Task: estimate the rev-vdW-DF2 result for Li2HCl (R-3m) (+2% uniaxial strain along [1-100]).
Answer: strain energy Es 0.618 meV atom⁻¹ and uniaxial stress (tension positive) 0.733 GPa

Task: estimate the DFT (LDA) result for bct Sn (I4/mmm) (-2.4% biaxial strain in the (110) plane) (remark: doubtful).
Answer: strain energy Es 7.130 meV atom⁻¹

Q: What does PBE+D3(BJ) give for CdI2-type magnesium iodide (+3.38% shear, axes [1-100] and [11-20])?
A: The strain energy Es is 2.133 meV atom⁻¹ and the tangential stress is 0.605 GPa.

Task: estimate the DFT (LDA) result for Al3SbAs2 (P3m1) (-4.5% (0001) biaxial strain, out-of-plane dimension fixed).
Answer: strain energy Es 55.73 meV atom⁻¹ and average of the two in-plane principal stresses (tension taken as positive) -8.990 GPa

Q: What does PBE+D3(BJ) give for ordered TiSnS3.5Se0.5 (P3m1) (uniaxially strained by +2.4% along [1-100])?
A: The strain energy Es is 3.924 meV atom⁻¹ and the uniaxial stress (tension positive) is 2.627 GPa.

Q: What does DFT-PBE give for ordered SnSe0.25Te0.75 (P4/mmm) ((001) in-plane biaxial strain of -4.5%)?
A: The strain energy Es is 56.91 meV atom⁻¹ and the average of the two in-plane principal stresses (tension taken as positive) is -7.184 GPa.

Task: estimate the PET-OMat-S (machine-learned potential) result for ordered Ge0.25Si0.75 (R3m) (uniaxially strained by +1.2% along [0001]).
Answer: strain energy Es 1.499 meV atom⁻¹ and uniaxial stress (tension positive) 1.885 GPa

Q: What does SevenNet-l3i5 (machine-learned potential) give for ordered Sn1.5Ge1.5N4 (P-6) ((0001) in-plane biaxial strain of -2%)?
A: The strain energy Es is 8.702 meV atom⁻¹ and the average of the two in-plane principal stresses (tension taken as positive) is -4.619 GPa.

Task: estimate the MACE-MPA-0 (machine-learned potential) result for MoWC (Pnc2) (uniaxially strained by +1% along [100]).
Answer: strain energy Es 1.308 meV atom⁻¹ and uniaxial stress (tension positive) 3.326 GPa

Q: What does LAK give for Al3GaN4 (Pm-3m) (+1.5% biaxial strain in the (001) plane)?
A: The strain energy Es is 4.822 meV atom⁻¹ and the average of the two in-plane principal stresses (tension taken as positive) is 6.655 GPa.

Task: estimate the DFT-PBEsol result for zinc-blende cadmium sulfide (-1.5% (110) biaxial strain, out-of-plane dimension fixed).
Answer: strain energy Es 5.710 meV atom⁻¹ and average of the two in-plane principal stresses (tension taken as positive) -2.200 GPa

Task: estimate the DFT-PBEsol result for ordered Ba0.5Sr0.5ZrO3 (P4/mmm) (uniaxially strained by +1.6% along [100]).
Answer: strain energy Es 3.185 meV atom⁻¹ and uniaxial stress (tension positive) 4.417 GPa

Q: What does MACE-MPA-0 (machine-learned potential) give for tetragonal tungsten disilicide (I4/mmm) ((100) in-plane biaxial strain of -1%)?
A: The strain energy Es is 5.520 meV atom⁻¹ and the average of the two in-plane principal stresses (tension taken as positive) is -6.596 GPa.

Q: What does SevenNet-l3i5 (machine-learned potential) give for In2GeSiO7 (Cm) (uniaxially strained by -1% along [010])?
A: The strain energy Es is 0.442 meV atom⁻¹ and the uniaxial stress (tension positive) is -1.091 GPa.

Q: What does PET-OMAD-S (machine-learned potential) give for β-GaInO3 (+1.6% (001) biaxial strain, out-of-plane dimension fixed)?
A: The strain energy Es is 6.407 meV atom⁻¹ and the average of the two in-plane principal stresses (tension taken as positive) is 4.926 GPa.

Q: What does MACE-MPA-0 (machine-learned potential) give for ordered Cd0.25Hg0.75Se0.5Te0.5 (Pm) ((001) in-plane biaxial strain of -2.4%)?
A: The strain energy Es is 8.708 meV atom⁻¹ and the average of the two in-plane principal stresses (tension taken as positive) is -1.740 GPa.